First-principles data

## (11-20) KMnSbI6 surface (P312, trigonal), 11.3-Å-thick slab
hybrid DFT (HSE06) results
net moment: 0.56 μB/atom

## YUO4 (I41/amd, tetragonal), Pa(U), 1 of 4 replaced
DFT (PBEsol) results
lattice constant a: 5.307 Å
lattice constant c: 10.59 Å
mean distance from the doped site to its 8 nearest neighbours: 2.275 Å
change in volume per atom: 0.588 %

## silicon(IV) sulfide (P21/c, monoclinic), Bi(S) (site 2 of 2), 1 of 24 replaced
rVV10 results
net spin moment of the cell: 1 μB
largest spin moment on one atom: 0.304 μB

## RhCr3S6 (R-3, rhombohedral), Zn(Cr) (site 2 of 2), 1 of 9 replaced
DFT (r2SCAN) results
remark: doubtful: it includes the strain energy of another functional's geometry
substitution energy: 1.89 eV

## ordered MoS1.4Se0.2Te0.4 (Cm, monoclinic), 2D form, 1L nanosheet
HSE06+D3(BJ) results
remark: doubtful
electron affinity: 3.99 eV

## Ca2Mg2CuSe5 (Imm2, orthorhombic)
hybrid DFT (HSE06) results
density of states within about 0.4 eV of the Fermi level: 0.235 states/eV per atom

## Sc8C3O (R-3m, rhombohedral)
SOGGA results
density of states within about 0.4 eV of the Fermi level: 0.712 states/eV per atom

## ordered AlP0.4As0.2Sb0.4 (R3m, rhombohedral)
DFT (PBEsol) results
shear modulus (Hill average): 35.64 GPa
Young's modulus (Hill average): 90.81 GPa
elastic constant C11: 120.2 GPa
elastic constant C12: 41.77 GPa
elastic constant C13: 36.38 GPa

## FeB4 (Pnnm), (001) surface, 9.0 Å film
DFT (r2SCAN) results
net moment: 0.07 μB/atom

## In3Ga2Al3N8 (Cmm2), neutral Al-on-Ga antisite (site 1 of 2), 32-atom cell, from the pure elements
mBEEF results
remark: doubtful: it includes the strain energy of another functional's geometry
defect formation energy: -1.93 eV

## (0001) Sr2Ca2Zn3 surface (R-3m, rhombohedral), 8.8-Å-thick slab
DFT (r2SCAN) results
work function: 2.34 eV

## (101) Ir2PdGa3 surface (P4/mmm, tetragonal), 11.2-Å-thick slab
DFT (r2SCAN) results
mean distance to the nearest neighbour: 2.544 Å
distance between the film's outermost nuclei: 10.00 Å
shortest distance between two atoms: 2.460 Å

## NiAgCu3 (Cm, monoclinic)
DFT (r2SCAN) results
net moment: 0.08 μB/atom

## stannite Cu2CdSnTe4, Na(Cu), 1 of 8 replaced
DFT (PBEsol) results
substitution energy: -0.72 eV

## M-type lutetium orthotantalate, Li(Ta), 1 of 4 replaced
AM05 results
net spin moment of the cell: 4 μB
largest spin moment on one atom: 0.754 μB

## Au2Cu3InSn6 (Cm, monoclinic), neutral V(Sn) (next to 4 Au and 2 Cu), 36-atom cell, μ_i = μ_i(pure element)
r²SCAN+D3(BJ)+SOC results
remark: doubtful: it includes the strain energy of another functional's geometry
defect formation energy: 1.17 eV